Compound	Space group	System	Theory	Remark	⁶⁷Zn principal hyperfine coupling constant (smallest in magnitude) [MHz]	Zinc-67 hyperfine interaction along the principal axis of intermediate coupling strength [MHz]	Principal component of A(⁶⁷Zn) with the largest absolute value [MHz]
wurtzite ZnO	-	Mo(Zn), charge +2, spin 1, about C3v symmetry, nucleus: Zn with 4 O at 1.96 to 2.03 Å, 3.45 Å from the atom with the most spin, mean of 3 alike	HSE	the isotropic part lacks core polarization	4.14	4.16	4.92
wurtzite AlN	P6_3mc, No. 186	Zn(Al)-Be(Al), charge +1, spin 3/2, about Cs symmetry, nucleus: Zn with 4 N at 1.91 to 2.17 Å, part of the defect, 5.13 Å from the atom with the most spin	HSE	a lower, rearranged state exists; a state with opposed spins is lower; the ground state is unsure; the isotropic part lacks core polarization	-44.0	-44.9	-49.1
β-Ga2O3	C2/m	Fe on Ga's site next to Zn on Ga's site, charge +1, spin 3/2, on the Ga site with 4 O at a mean 1.84 Å and the Ga site with 6 O at a mean 2.00 Å, about C1 symmetry, nucleus: Zn with 4 O at 1.88 to 2.07 Å, part of the defect, 3.43 Å from the atom with the most spin	HSE	the ground state is unsure; the isotropic part lacks core polarization	0.58	-0.71	-0.82